We ran PBEsol on KCuF2 in R-3m, rhombohedral and found that its formation energy is -1.9 eV/atom.